Simulation summary

monoclinic SnSeS in P2/m, monoclinic by r2SCAN+D3(BJ) (remark: without LO-TO splitting) -> highest optical phonon frequency at Γ 316 cm^-1
rhombohedral AuBiS2 in R-3m, rhombohedral, +1.5% (0001) biaxial strain, out-of-plane dimension fixed by PBEsol (remark: without LO-TO splitting) -> highest optical phonon frequency at Γ 383 cm^-1